| crystal | system | functional | remark | result |
|---|---|---|---|---|
| hydroxylated wurtzite ZnO(10-10) with 3.0 singly coordinated (terminal) OH, 3.0 bridging OH and 3.0 H2O per nm² | reaction O-H* + SiCl4 → O-SiCl3* + HCl (first ligand exchange), 1.34 nm² simulation cell | RPBE//r2SCAN+rVV10 | not checked against measurements | adsorption energy before reaction (negative if bound) 0.67 eV; reaction energy from separated reactants to separated products, best site found -0.11 eV; E_rxn with the gaseous product still adsorbed, relative to the separated reactants 1.53 eV |
| Ge(100)-(2×1):H with one H per dimer atom | etch step (*Ge)2(*GeH)Ge(CH3) + H2O(g) → (*Ge)2Ge(CH3)(OH) + *GeH2 (H2O breaking the Ge-Ge dimer bond), lateral cell size: 1.28 nm² | HSE06-D3(BJ)//r2SCAN+rVV10 with a ωB97M-V cluster correction | not checked against measurements | reactant adsorption energy (negative if bound) -0.19 eV; energy change on forming the product from the separated reactants 0.02 eV |
| Si(111) surface with all other surface sites capped by H | reaction Si3H8(g) → SiH(SiH3)2* + H* (dissociative adsorption) at two neighbouring top atoms (bare Si and bare Si), 1.15 nm² simulation cell | RPBE//r2SCAN+rVV10 | not checked against measurements | adsorption energy before reaction (negative if bound) 0.15 eV; E(product) − E(separated reactants) -1.89 eV |
| NH2/NH-terminated β-Si3N4(0001) (6.0 and 6.0 nm⁻², respectively) | reaction N-H* + SnCl4 → N-SnCl3* + HCl (first ligand exchange), computational cell spanning 1.50 nm^2 | rev-vdW-DF2//r2SCAN+rVV10 | not checked against measurements | reactant adsorption energy (negative if bound) -1.04 eV; final-state energy with the by-product desorbed, referenced to the isolated reactants 0.17 eV; net energy change for adsorption plus surface reaction, starting from separated reactants and excluding product desorption 0.12 eV; energy change on desorption of the product molecule (adsorbed → gas) 0.05 eV |
| alpha-cristobalite SiO2 (101) surface, single silanol coverage 4.9 /nm² | reaction O-Ni(acac)* + H2O → O-Ni(OH)* + Hacac (co-reactant's ligand exchange; following O-H* + Ni(acac)2 → O-Ni(acac)* + Hacac; the grafted Ni is bonded to one O and one OH of the surface), 1.63 nm² simulation cell | r2SCAN+rVV10 | not checked against measurements | adsorption energy before reaction (negative if bound) -0.91 eV; energy change on going from the separated reactants to the separated products 1.57 eV; reaction energy from separated reactants to separated products, best site found 1.09 eV; E_rxn with the gaseous product still adsorbed, relative to the separated reactants 0.52 eV; energy needed to release the adsorbed product into the gas phase 1.05 eV |
| GaN(10-10) slab whose top Ga atoms each carry one NH2 and whose top N atoms each carry one H | reaction N-Ga(NMe2)2* + NH3 → N-Ga(NH2)(NMe2)* + HNMe2 (co-reactant's ligand exchange; following N-H* + Ga(NMe2)3 → N-Ga(NMe2)2* + HNMe2; the grafted Ga is bonded to one NH and one NH2 of the surface), computational cell spanning 0.99 nm^2 | r2SCAN+rVV10 | not checked against measurements | reactant adsorption energy (negative if bound) -0.69 eV; final-state energy with the by-product desorbed, referenced to the isolated reactants 0.82 eV; overall reaction energy at the most favourable site found (isolated reactants → isolated products) -0.03 eV; net energy change for adsorption plus surface reaction, starting from separated reactants and excluding product desorption -0.22 eV; energy change on desorption of the product molecule (adsorbed → gas) 1.04 eV |
| adsorbate-free amorphous Al2O3 | etch step NF3(g) → 2 F (each on 1 Al) + NF (on 2 Al and 2 O), with the surface's Al-O formed, and Al-O parted (NF3 breaking its N-F bond), lateral cell size: 1.11 nm² | HSE06-D3(BJ)//r2SCAN+rVV10 | not checked against measurements; one patch of a glass that a learned potential made | reactant adsorption energy (negative if bound) -0.42 eV; energy change on forming the product from the separated reactants -4.03 eV |